At the PBEsol level, a (11-20)-oriented N2WZr surface (P-6m2) (3.6 Å thick film) shows an electronic density of states near the Fermi level (within about 0.2 eV) of 0.531 states/eV per atom.
At the r²SCAN level, AgAlCu (Imm2) shows an electronic density of states near the Fermi level (within about 0.2 eV) of 0.206 states/eV per atom and an average Fermi velocity of 11.71 10⁵ m/s.
According to LDA, a Li_i^{×} center in GeN2OSi (P21) (30-atom supercell, referenced to the pure elements) (remark: doubtful: it includes the strain energy of another functional's geometry) has an E_form of -0.08 eV.
At the PBE level, a (11-20)-oriented MoN2Nb surface (P3m1) (7.3 Å thick film) shows a surface energy σ of 2.47 J m⁻².
According to PBEsol, an O_i^{×} center in NZr2 (P42/mnm) (24-atom supercell) has a largest displacement magnitude among host-lattice atoms of 0.209 Å.
At the r²SCAN level, a (010)-oriented Al3InN4 surface (Cm) (6.4 Å thick film) shows a surface energy σ of 1.99 J m⁻².
According to LDA, BiBr4O4Sb3 (I4mm) has a formation energy from the elements of -1.43 eV atom⁻¹.
According to r²SCAN, the (11-20) surface of InGaP2 (P3m1) (6.0 Å film) has a valence band maximum below the vacuum level of 5.74 eV.